DFT results

Compound & Space group & Theory & Electrical resistivity of a square nanowire 8 nm wide at 300 K [μΩ-cm] \\
\hline
Sn$_{4}$Pd & Ccce & DFT-PBEsol & 40.6 \\